Computed values

bare Ag(111) surface, recoil ejection of Ag from the surface, outermost Ag atom (9 Ag–Ag bonds to the surface) given a recoil energy of 3.86 eV along the outward normal, 0.86 nm² cell, 0 K, single trajectory / r2SCAN molecular dynamics / peak pull-back force F_max(Ag) 1.25 eV/Å / height of the Ag atom above its initial position when the force peaks 2.18 angstrom / trajectory angle to the surface normal upon detachment of the silver 0 deg / kinetic energy of Ag parallel to the surface at the moment of escape 0.00 eV / instantaneous kinetic energy of the substrate atoms as the Ag breaks clear 0.14 eV / maximum substrate atom displacement at the moment of Ag escape 0.10 angstrom